Computed values

r2SCAN gives a (110)-oriented LiTiSi2O6 clinopyroxene surface [#15] (12.6 Å thick) an average nearest-neighbor distance of 1.689 Å, a z_max − z_min of the slab's atomic positions of 12.28 Å and a minimum distance between any two atoms of 1.594 Å.
r2SCAN gives a (101)-oriented Zr4AlAs surface [#124] (4.2 Å thick) an average nearest-neighbor distance of 2.799 Å, a z_max − z_min of the slab's atomic positions of 2.865 Å and a minimum distance between any two atoms of 2.735 Å.
r2SCAN predicts that a (100)-oriented SrScPt2Zn surface [#119] (8.3 Å thick) has an average nearest-neighbor distance of 2.688 Å, a z_max − z_min of the slab's atomic positions of 6.377 Å and a minimum distance between any two atoms of 2.516 Å.
r2SCAN predicts that the (11-20) surface of CoAg [P3m1] (8.1 Å film) has an average nearest-neighbor distance of 2.489 Å, a z_max − z_min of the slab's atomic positions of 7.258 Å and a minimum distance between any two atoms of 2.300 Å.
PBEsol predicts that a (100) film of SrFeCoSi2 (about 12 Å thick, with Ca for the outermost Sr) has an average nearest-neighbor distance of 2.388 Å, a thickness d from the bottommost to the topmost atom of 10.07 Å and a first-neighbor distance from a substitutional site to the film's host atoms of 3.085 Å.
r2SCAN predicts that a (001)-oriented ordered Ba0.75Sr0.25 surface [#63] (3.4 Å thick) has an average nearest-neighbor distance of 4.325 Å, a z_max − z_min of the slab's atomic positions of 0.000 Å and a minimum distance between any two atoms of 4.325 Å.
r2SCAN predicts that the (110) surface of Hf5Ru4In [P4/mmm] (4.5 Å film) has an average nearest-neighbor distance of 2.670 Å, a z_max − z_min of the slab's atomic positions of 2.255 Å and a minimum distance between any two atoms of 2.564 Å.
HSE06 predicts that a (001)-oriented ZrSnO4 surface [#15] (7.6 Å thick) has an average nearest-neighbor distance of 2.040 Å, a z_max − z_min of the slab's atomic positions of 5.882 Å and a minimum distance between any two atoms of 2.018 Å.
r2SCAN gives a (001)-oriented Ta5Sb4 surface [#87] (7.0 Å thick) an average nearest-neighbor distance of 2.764 Å, a z_max − z_min of the slab's atomic positions of 6.085 Å and a minimum distance between any two atoms of 2.747 Å.
r2SCAN gives a (100)-oriented CuIn2PSe2 surface [#119] (4.1 Å thick) an average nearest-neighbor distance of 2.445 Å, a z_max − z_min of the slab's atomic positions of 4.547 Å and a minimum distance between any two atoms of 2.390 Å.
r2SCAN gives a (100)-oriented RuIr5 surface [#65] (7.6 Å thick) an average nearest-neighbor distance of 2.608 Å, a z_max − z_min of the slab's atomic positions of 5.596 Å and a minimum distance between any two atoms of 2.579 Å.
r2SCAN predicts that a (110)-oriented Ba2PoMnO6 surface [#225] (8.7 Å thick) (remark: not the ground state) has an average nearest-neighbor distance of 2.090 Å, a z_max − z_min of the slab's atomic positions of 8.194 Å and a minimum distance between any two atoms of 1.709 Å.